First-principles data

bare Cu(111) versus bare amorphous HfO2, initial uptake of tetrakis(ethylmethylamido)hafnium with no inhibitor, precursor pressure of 10 Pa | transition-state theory on rev-vdW-DF2//r²SCAN+rVV10 (no better than guessing on published processes) (remark: this method missed its lab check on sticking probabilities; first steps on ideal surfaces, not a film's selectivity; one patch of a glass that a learned potential made; this approach missed its lab check on selectivity; uptake on Cu(111) may be too high; uptake on bare HfO2 may be too high) | log10 of the uptake rate on Cu(111) over that on bare HfO2 (150 °C): 0.0 | log10 of the uptake rate on Cu(111) over that on bare HfO2 (250 °C): -0.4 | log10 of the uptake rate on Cu(111) over that on bare HfO2 (350 °C): -1.5